{"formula": "Rb3K3Te4S2", "sg": "#189", "xc": "r²SCAN+rVV10", "volume [Å³/atom]": 40.4}
{"formula": "Sc3MnFe8", "sg": "R3m", "xc": "r2SCAN", "volume [Å³/atom]": 14.3}
{"formula": "UPtGa5", "sg": "#123", "xc": "r2SCAN", "net magnetic moment [μB/atom]": 0.00}
{"formula": "Ni5Si", "sg": "#38", "xc": "r2SCAN", "resistivity times mean free path along worst axis [×10⁻¹⁶ Ω m²]": 14.2, "spin polarisation of current [%]": 27}
{"formula": "Co2(CO3)Cl2", "sg": "#11", "xc": "r²SCAN+U+rVV10", "electron mass (along b) [m_e]": 14}
{"formula": "Ca3TlN", "sg": "Pm-3m", "xc": "r2SCAN", "field gradient Vzz (Ca) [×10²¹ V/m²]": -8.42, "field gradient's asymmetry (Ca)": 0.00, "quadrupole coupling size (Ca) [MHz]": 8.31, "highest NQR line (Ca) [MHz]": 1.78, "field gradient Vzz (Tl) [×10²¹ V/m²]": 0.00, "field gradient Vzz (N) [×10²¹ V/m²]": 0.00}
{"formula": "AgGa3Al12", "sg": "P4/mmm", "xc": "r2SCAN", "interband ε2 (0.5 eV)": 310, "interband ε2 (0.75 eV)": 130, "interband ε2 (1 eV)": 74, "interband ε2 (1.25 eV)": 45, "interband ε2 (1.5 eV)": 32, "interband ε2 (2 eV)": 13}
{"formula": "Ba2BeAs2", "sg": "#72", "xc": "r²SCAN+rVV10", "hole mass (along c) [m_e]": 0.18, "hole mass (along a) [m_e]": 1.4, "hole mass (along b) [m_e]": 40}
{"formula": "MgZr3C", "sg": "Cmcm", "xc": "r2SCAN", "nearest neighbours (Zr–C) [Å]": 2.28, "nearest neighbours (Mg–Zr) [Å]": 3.07}
{"formula": "Fe3W(PO4)6", "sg": "#146", "xc": "r²SCAN+U", "formation energy [eV/atom]": -2.08}
{"formula": "Ba2CrNbO6", "sg": "#225", "xc": "r²SCAN+U", "net magnetic moment [μB/atom]": 0.00}
{"formula": "Cu2Au4Al", "sg": "I4/mmm", "xc": "r2SCAN", "remark": "metallic, and in good metals electrons carry most of the heat", "bulk over shear modulus": 3.99, "longitudinal sound speed [km/s]": 3.67, "transverse sound speed [km/s]": 1.59, "mean sound speed [km/s]": 1.79, "Debye temperature [K]": 210, "minimum lattice thermal conductivity [W/(m K)]": 0.59}
{"formula": "ZrCo6Si4", "sg": "#187", "xc": "r2SCAN", "elastic constant (C11) [GPa]": 354, "elastic constant (C12) [GPa]": 129, "elastic constant (C13) [GPa]": 144, "elastic constant (C33) [GPa]": 350, "elastic constant (C44) [GPa]": 133}
{"formula": "K3Sr2UO6", "sg": "#12", "xc": "r²SCAN+U shifted to the HSE06 gap", "refractive index at long wavelengths": 1.78, "electronic permittivity": 3.18, "refractive index at 589 nm": 1.81, "birefringence at long wavelengths": 0.047, "birefringence at 589 nm": 0.051, "Abbe number": 39}
{"formula": "Tl2Cu(SO4)2·6H2O", "sg": "#14", "xc": "HSE06", "sizes of the largest moments within atomic spheres (Cu) [μB]": 0.80}
{"formula": "SrInGa2", "sg": "#62", "xc": "r2SCAN", "formation energy [eV/atom]": -0.50}